Computed values

Formula; Space group; System; Functional; Result
CdCN2; R-3m; -; GGA-PBEsol; CBM effective mass 0.69 mₑ
B2 RuTi; -; -; GGA-PBEsol; "density of states within about 0.2 eV of the Fermi energy 0.253 states/eV per atom; avg. Fermi velocity v_F 7.468 10⁵ m/s; Drude plasma energy ħω_p averaged over directions 4.969 eV; ρ_0λ averaged over transport directions 14.53 10⁻¹⁶ Ω m²"
zinc-blende ZnS; F-43m; +1.6% biaxial strain in the (001) plane; SevenNet-l3i5 (machine-learned potential); "E(ε) − E(0) 2.510 meV atom⁻¹; mean in-plane normal stress in the tension-positive convention 1.230 GPa"
In3AlSb4; P-43m; -; PET-OMAD-S (machine-learned potential); "Vickers hardness (empirical model) 3.315 GPa; longitudinal acoustic velocity (polycrystalline average) 3.633 km/s; v_t (polycrystal) 2.019 km/s; Θ_D (elastic) 208.5 K"